At the r2SCAN level, hP16-WB3 [P63/mmc] shows a root-mean-square band velocity at E$_{F}$ of 6.79 10⁵ m/s. At the r2SCAN level, RuSiY [Pnma, orthorhombic] shows a root-mean-square band velocity at E$_{F}$ of 2.77 10⁵ m/s. At the r2SCAN level, LiNb$_{2}$Pd$_{2}$ [I4/mmm, tetragonal] shows a root-mean-square band velocity at E$_{F}$ of 5.21 10⁵ m/s. At the r2SCAN level, RhSn [P2$_{1}$/c, monoclinic] shows a root-mean-square band velocity at E$_{F}$ of 3.40 10⁵ m/s. According to r2SCAN, GePtY [Pnma, orthorhombic] has a root-mean-square band velocity at E$_{F}$ of 5.57 10⁵ m/s and a maximum-to-minimum plasma frequency ratio of 1.38. At the r2SCAN level, Ba$_{3}$InN [C2/m, monoclinic] shows a root-mean-square band velocity at E$_{F}$ of 2.56 10⁵ m/s. At the r2SCAN level, nickel monoboride [Cmcm, orthorhombic] shows a root-mean-square band velocity at E$_{F}$ of 5.47 10⁵ m/s and an intermediate-to-minimum plasma frequency ratio of 1.2. At the r2SCAN level, SrPdP [P-6m2] shows a root-mean-square band velocity at E$_{F}$ of 6.99 10⁵ m/s and an intermediate-to-minimum plasma frequency ratio of 9.4. According to r2SCAN, Al$_{2}$Fe$_{3}$Zn [C2/m, monoclinic] has a root-mean-square band velocity at E$_{F}$ of 4.08 10⁵ m/s and an ω$_{p}$↑² − ω$_{p}$↓² (↑ majority spin, ↓ minority spin) of 0.0 eV². According to r2SCAN, AsCa$_{2}$Ga$_{2}$ [P$\bar{3}$m1, trigonal] has a root-mean-square band velocity at E$_{F}$ of 3.30 10⁵ m/s and an intermediate-to-minimum plasma frequency ratio of 1.0. At the r2SCAN level, Co$_{3}$Ge$_{4}$Rh [R3, rhombohedral] shows a root-mean-square band velocity at E$_{F}$ of 1.70 10⁵ m/s. According to r2SCAN, W3Mn3C [P4/mmm] has a root-mean-square band velocity at E$_{F}$ of 3.41 10⁵ m/s and an ω$_{p}$↑² − ω$_{p}$↓² (↑ majority spin, ↓ minority spin) of -2.4 eV². According to r2SCAN, GaPd$_{2}$Y [Pnma, orthorhombic] has a root-mean-square band velocity at E$_{F}$ of 3.87 10⁵ m/s. At the r2SCAN level, Ge$_{8}$Rh$_{3}$Ru$_{3}$ [C2, monoclinic] shows a root-mean-square band velocity at E$_{F}$ of 2.38 10⁵ m/s. At the r2SCAN level, TiTa2Re [Fm-3m] shows a root-mean-square band velocity at E$_{F}$ of 4.55 10⁵ m/s. At the r2SCAN level, Y5Ge3 [P63/mcm] shows a root-mean-square band velocity at E$_{F}$ of 2.24 10⁵ m/s.